First-principles data

DFT-r2SCAN gives orthorhombic AuTa3O8 (space group Ibam) a shear modulus of 96 GPa and a Young's modulus of 255 GPa.
DFT-HSE06 gives TlHoSe2 (space group R-3m) (remark: 4f levels left out) a calculated least direct gap of 2.52 eV and a calculated band gap with spin-orbit coupling of 1.57 eV.
DFT-r2SCAN gives CdZnSiSe4 (space group I-4) an energy of formation of -0.67 eV per atom.
DFT-HSE06 predicts that orthorhombic YB3O6 (space group Pbcn) has a calculated least direct gap of 7.11 eV, a calculated band gap with spin-orbit coupling of 7.08 eV, a density of 3.70 g/cm³ and an energy above competing phases of 2 meV/atom.
DFT-r2SCAN gives La5Ir3 (space group I-4) a density of 9.24 g/cm³, an energy above competing phases of -11 meV/atom, a cohesive energy of 5.86 eV/atom and a states at Fermi level of 0.60 per eV per atom.
r2SCANh gives hexagonal SrBe4TcO7 (space group P63mc) a calculated least direct gap of 3.45 eV, a density of 4.80 g/cm³ and an energy above competing phases of -11 meV/atom.
r2SCAN+rVV10 gives orthorhombic MgBe3S4 (space group Pmn21) a density of 2.30 g/cm³ and a cohesive energy of 4.51 eV/atom.
Boltzmann equation in PET-MAD, on a structure that the potential relaxed and DFT didn't predicts that trigonal SrMgZnTeO6 (space group P-3) (temperature: 300) has a mean lattice thermal conductivity at 300 K by the Boltzmann equation in a learned potential of 3.15 W/(m K), a lattice thermal conductivity in its best direction at 300 K by the Boltzmann equation in a learned potential of 3.68 W/(m K), a lattice thermal conductivity in its worst direction at 300 K by the Boltzmann equation in a learned potential of 2.10 W/(m K), a ratio of the best direction's lattice thermal conductivity to the worst's at 300 K by the Boltzmann equation in a learned potential of 1.75, a mean lattice thermal conductivity with one isotope of each element at 300 K by the Boltzmann equation in a learned potential of 3.19 W/(m K) and a mean width of the phonons, as a share of their frequency, at 300 K by the Boltzmann equation in a learned potential of 2.96 %.
DFT-r2SCAN predicts that cubic CsBiO3 (space group Pm-3m) has an energy of formation of -1.08 eV per atom.
Boltzmann equation in PET-MAD, on a structure that the potential relaxed and DFT didn't predicts that Ga2AlN3 (space group P63mc) (temperature: 300) has a share of the lattice thermal conductivity that is tunnelling between modes at 300 K by the Boltzmann equation in a learned potential of 0.06 %, a share of the heat-carrying phonons' scattering that is by four-phonon collisions at 300 K by the Boltzmann equation in a learned potential of 3.1 %, a free path beyond which half of the heat is carried at 300 K by the Boltzmann equation in a learned potential of 395.7 nm, a lattice thermal conductivity along a at 300 K by the Boltzmann equation in a learned potential of 167.01 W/(m K), a lattice thermal conductivity along b at 300 K by the Boltzmann equation in a learned potential of 167.01 W/(m K) and a lattice thermal conductivity along c at 300 K by the Boltzmann equation in a learned potential of 105.33 W/(m K).
Boltzmann equation in PET-MAD, on a structure that the potential relaxed and DFT didn't predicts that rhombohedral YCuO2 (space group R-3m) (temperature: 300) has a mean lattice thermal conductivity at 300 K by the Boltzmann equation in a learned potential of 21.30 W/(m K), a lattice thermal conductivity in its best direction at 300 K by the Boltzmann equation in a learned potential of 24.75 W/(m K), a lattice thermal conductivity in its worst direction at 300 K by the Boltzmann equation in a learned potential of 19.57 W/(m K), a ratio of the best direction's lattice thermal conductivity to the worst's at 300 K by the Boltzmann equation in a learned potential of 1.26, a mean lattice thermal conductivity with one isotope of each element at 300 K by the Boltzmann equation in a learned potential of 21.51 W/(m K) and a mean width of the phonons, as a share of their frequency, at 300 K by the Boltzmann equation in a learned potential of 1.68 %.
DFT-r2SCAN gives Be4B6O12Se (space group I-43m) an electronic permittivity by r2SCAN of 3.13.
DFT-r2SCAN predicts that monoclinic LiBa3CeMgCd4As7 (space group Pm) has a volume of 27.5 Å³ per atom.
DFT-r2SCAN gives BaLaY3Si3O13 (space group P-1) a shear modulus of 62 GPa and a Young's modulus of 160 GPa.
r2SCAN, quasi-harmonic to first order predicts that cubic Lu2FeCo3 (space group P4332) has a mean linear thermal expansion at 300 K by r2SCAN of 11.8 10⁻⁶/K, a mean linear thermal expansion from 300 to 1000 K by r2SCAN of 12.2 10⁻⁶/K, a mean Grüneisen parameter at 300 K by r2SCAN of 1.62 and a thermal pressure coefficient at 300 K by r2SCAN of 4.34 MPa/K.
DFT-r2SCAN gives Ti2V2AlC3 MAX phase a bulk modulus of 209 GPa.
r2SCAN with the gap of HSE06, with independent particles predicts that orthorhombic Zn2TiSnN4 (space group Pmn21) has a film's extinction coefficient k at 193 nm of 1.99 and a film's refractive index n at 193 nm of 2.59.
PBEsol, with the gap widened to HSE06's gives cubic NbCoSn (space group F-43m) (carriers: holes) an electronic permittivity with the gap widened to HSE06's of 20.7 and a static permittivity with the gap widened to HSE06's of 33.1.
DFT-r2SCAN gives MgTe (space group Fm-3m) an energy of formation of -0.99 eV per atom. In the lab, MgTe (phase not stated) shows a formation enthalpy of -50 kcal/mol, or -1.08 eV/atom (298 K).
DFT-r2SCAN predicts that rhombohedral CdIn4P4S (space group R3m) has a volume of 25.7 Å³ per atom.
DFT-r2SCAN predicts that monoclinic CaY5P2S4 (space group C2/m) has an energy of formation of -2.20 eV per atom.
time-dependent r2SCAN gives half-Heusler LiAlSi a main peak of electron energy loss by TDDFT of 14.9 eV.
DFT-r2SCAN predicts that rhombohedral YWN3 (space group R-3) has a net moment of 0.00 μB per atom.
DFT-r2SCAN predicts that the (101) face of tetragonal LaNiN (space group P42/mmc) (no spin) has a surface energy of 1.30 J/m².